the study of a defect (r²SCAN, against HSE06's band edges, with one trapped carrier's self-interaction removed) gives an As atom occupying a Se lattice site in orthorhombic La6O6Se3Te2Zn2 (No. 44) a defect formation energy for a midgap Fermi level, minimized over the allowed atomic chemical potentials of 0.27 eV.
the study of a defect (r²SCAN, against HSE06's band edges) gives a Li atom occupying a Mg lattice site in rhombohedral magnesium ruthenium iodide Mg3RuI8 (No. 166) a defect formation energy for a midgap Fermi level, minimized over the allowed atomic chemical potentials of -0.24 eV.